aluminum (Al) in Fm-3m, cubic, Pt randomly substituted for Al, 2.9 defects per 100 lattice sites; GGA-PBEsol; calculated density 3.30 g cm⁻³; relative volume difference from the pristine crystal with the same number of sites (uncertain by 0.5 percentage points or more) -1.1 %
tungsten (W) in Im-3m, cubic, Ir randomly substituted for W, 3.0 defects per 100 lattice sites; GGA-PBEsol; calculated density 19.7 g cm⁻³; relative volume difference from the pristine crystal with the same number of sites (uncertain by 0.5 percentage points or more) -0.3 %